DFT results

vdW-DF run on HfWO5 (Cc, no. 9) finished: ΔE_f = -2.89 eV atom⁻¹